Computed values

InNiMg [P63/mmc, #194], (10-12)-oriented surface, without spin polarization
functional: r2SCAN meta-GGA
γ_surf: 0.92 J m-2